We ran optB86b-vdW on CsRbPdH4 (cesium rubidium palladium hydride) (P-4n2, no. 118) and found that its mixing enthalpy with respect to P42/mnm Cs2PdH4 and P42/mnm Rb2PdH4 is 6.567 meV atom⁻¹.